## Ge4Si9C (space group Cm), neutral Si vacancy (site 9 of 9), 28-atom cell, from the pure elements
r2SCAN meta-GGA results
remark: doubtful: it includes the strain energy of another functional's geometry
E_form: 3.27 eV

## InGa3N2As2 (space group Pm), neutral As interstitial, 32-atom cell, from the pure elements
r2SCAN meta-GGA results
E_form: 1.56 eV

## In₇As₅Sb₂ (space group #71), neutral In vacancy (site 2 of 4), relative to the pure elements, supercell of 28 atoms
HSE06 hybrid DFT results
remark: doubtful: it includes the strain energy of another functional's geometry
E_form: 1.83 eV

## francium copper sulfide FrCu₃S₂ (space group #164), neutral native Cu interstitial, relative to the pure elements, supercell of 36 atoms
DFT (PBEsol) results
remark: doubtful
E_form: 2.07 eV

## Ta₂NbSbO₁₀ (space group #8), neutral native O interstitial, relative to the pure elements, supercell of 28 atoms
DFT (PBEsol) results
E_form: 0.45 eV

## Mg-Hf-Pd compound MgHf₃Pd₁₂ (space group #123), neutral Mg-on-Hf antisite (site 2 of 2), relative to the pure elements, supercell of 32 atoms
OFR2 results
remark: doubtful: it includes the strain energy of another functional's geometry
E_form: 1.97 eV

## Hf₃Sn₂S₅Se₅ (space group #156), neutral Se vacancy (site 3 of 5), relative to the pure elements, supercell of 45 atoms
rVV10 results
E_form: 3.35 eV

## strontium lanthanum titanium oxide SrLaTi₂O₆ (space group #31), neutral Sr-on-La antisite, relative to the pure elements, supercell of 40 atoms
DFT (PBEsol) results
E_form: 0.30 eV

## calcium copper phosphide CaCu₂P₂ (space group #139), neutral Ca vacancy, relative to the pure elements, supercell of 25 atoms
r2SCAN meta-GGA results
E_form: 2.20 eV

## Sr₈Sb₅Te (space group #82), neutral Sr vacancy (site 2 of 2), relative to the pure elements, supercell of 28 atoms
GAM results
remark: doubtful: it includes the strain energy of another functional's geometry
E_form: 2.15 eV

## copper gallium aluminum oxide Cu₄Ga₃AlO₈ (space group #10), neutral Al-on-Ga antisite (site 2 of 3), relative to the pure elements, supercell of 32 atoms
r²SCAN+D3(BJ) results
E_form: -3.03 eV

## Ba5Pd2Bi (space group Fmmm), neutral Pd interstitial, 32-atom cell, from the pure elements
DFT (PBEsol) results
E_form: 0.03 eV

## Ge3Si5 (space group P-4m2), neutral H interstitial, 32-atom cell, Ge-rich
rev-vdW-DF2 results
remark: doubtful: it includes the strain energy of another functional's geometry
E_form: 1.50 eV

## sodium palladium silicide NaPd₃Si₂ (space group #44), neutral Si vacancy (site 1 of 2), relative to the pure elements, supercell of 36 atoms
HSE06 hybrid DFT results
remark: doubtful: it includes the strain energy of another functional's geometry
E_form: 2.15 eV

## magnesium gallium aluminum nitride Mg₃GaAlN₄ (space group #9), neutral Mg vacancy (site 1 of 3), relative to the pure elements, supercell of 36 atoms
MACE-MPA-0 (machine-learned potential) results
remark: doubtful: a label or description may not fit the structure that was computed
E_form: 2.00 eV

## Mo-Ir-Co-Ni compound MoIrCo₃Ni₃ (space group #115), neutral Mo vacancy, relative to the pure elements, supercell of 32 atoms
r²SCAN+rVV10 results
E_form: 1.48 eV

## NbRu3Ge2 (space group P4/mmm), neutral Ge-on-Nb antisite, 24-atom cell, from the pure elements
HSE06 hybrid DFT results
remark: doubtful: it includes the strain energy of another functional's geometry
E_form: -0.23 eV

## indium gallium aluminum antimonide InGaAl₃Sb₅ (space group #44), neutral In-on-Al antisite (site 3 of 3), relative to the pure elements, supercell of 50 atoms
TM results
remark: doubtful: it includes the strain energy of another functional's geometry
E_form: 0.00 eV

## La5Sn3Br (space group P63/mcm), neutral La vacancy (7-fold site), 36-atom cell, from the pure elements
mBEEF results
remark: doubtful: it includes the strain energy of another functional's geometry
E_form: 2.06 eV

## Hg₂SiTe₄ (space group #121), neutral Hg vacancy, relative to the pure elements, supercell of 35 atoms
vdW-DF2 results
remark: doubtful: it includes the strain energy of another functional's geometry
E_form: 0.09 eV

## Rh-Cu-Ag-Al compound Rh₂CuAgAl₈ (space group #2), neutral O interstitial, relative to the pure elements, supercell of 24 atoms
DFT (PBEsol) results
E_form: -2.86 eV

## Sr-Ag-Sn compound Sr₃Ag₈Sn (space group #8), neutral Ag vacancy (site 1 of 4), relative to the pure elements, supercell of 36 atoms
r²SCAN+SOC results
remark: doubtful: it includes the strain energy of another functional's geometry
E_form: 0.12 eV

## Pd2S3 (space group Pmmn), neutral Pd vacancy, 30-atom cell, Pd-rich
r²SCAN+D3(BJ) results
E_form: 2.02 eV

## indium aluminum arsenide InAl₅As₆ (space group #5), neutral As-on-In antisite, relative to the pure elements, supercell of 48 atoms
LAK results
remark: doubtful: it includes the strain energy of another functional's geometry
E_form: 2.21 eV

## Si₃C (space group #164), neutral C vacancy, in the silicon-rich limit, using a cell of 32 atoms
HSE06 hybrid DFT results
remark: doubtful: it includes the strain energy of another functional's geometry
E_form: 0.80 eV

## Sc-Ga-Al compound Sc₂Ga₂Al (space group #127), neutral Al vacancy, relative to the pure elements, supercell of 30 atoms
r²SCAN+SOC results
remark: doubtful: it includes the strain energy of another functional's geometry
E_form: 2.11 eV

## MgZn₂SSe₂ (space group #119), neutral Se vacancy, relative to the pure elements, supercell of 54 atoms
DFT-LDA results
remark: doubtful: it includes the strain energy of another functional's geometry
E_form: 4.14 eV

## Ag₂TeS (space group #36), neutral H interstitial, relative to the pure elements, supercell of 32 atoms
DFT-LDA results
remark: doubtful: it includes the strain energy of another functional's geometry
E_form: 0.02 eV

## titanium vanadium oxide Ti₂VO₅ (space group #15), neutral native O interstitial, relative to the pure elements, supercell of 32 atoms
DFT (PBEsol) results
remark: doubtful: it relaxed to a cell whose proportions differ from the given one's by over 8%
E_form: -1.03 eV

## cubic cadmium peroxide, neutral O vacancy, in the cadmium-rich limit, using a cell of 24 atoms
AM05 results
remark: doubtful: it includes the strain energy of another functional's geometry
E_form: -0.29 eV

## mercury zinc telluride HgZn₃Te₄ (space group #25), neutral native Te interstitial, relative to the pure elements, supercell of 32 atoms
r2SCAN meta-GGA results
E_form: 2.37 eV

## Al4PAs2Sb (space group Amm2), neutral Al vacancy (next to 2 As and 2 P), 32-atom cell, from the pure elements
r²SCAN+D3(BJ)-ATM results
remark: doubtful: it includes the strain energy of another functional's geometry
E_form: 4.58 eV